Computed values

When MgP2 [P43212, no. 96] is calculated with DFT (r2SCAN) (remark: signs depend on the cell's orientation), the clamped-ion electro-optic coefficient r41 is 0.00 pm/V.